Computed values

Calculations on cubic RhPt3 [No. 221] with r2SCAN+SOC yield an orbital contribution to the Rh magnetic moment with spins oriented along the a axis of 0.054 Bohr magnetons and an orbital contribution to the Pt magnetic moment with spins oriented along the a axis of 0.069 Bohr magnetons.
With r2SCAN+SOC, we obtain for cubic V2MnRu [No. 225] an orbital contribution to the V magnetic moment with spins oriented along the a axis of -0.021 Bohr magnetons, an orbital contribution to the Mn magnetic moment with spins oriented along the a axis of 0.009 Bohr magnetons and an orbital contribution to the Ru magnetic moment with spins oriented along the a axis of 0.027 Bohr magnetons.